Calculated properties

PBEsol gives ordered Na0.75Li0.25H3Si2O6 in P1 (remark: doubtful: the cell isn't fully relaxed) an average ε_∞ of 2.422 and a directionally averaged long-wavelength refractive index of 1.556.
SOGGA gives Sr3Al2MoO9 in P-3m1 an average ε_∞ of 5.133 and a directionally averaged long-wavelength refractive index of 2.266.
PBEsol gives NaAu3TiTe4 in P-43m (remark: doubtful) an average ε_∞ of 10.62 and a directionally averaged long-wavelength refractive index of 3.259.
SOGGA predicts that TiRuO3 in P2_1/m (remark: doubtful) has an average ε_∞ of 9.276 and a directionally averaged long-wavelength refractive index of 3.046.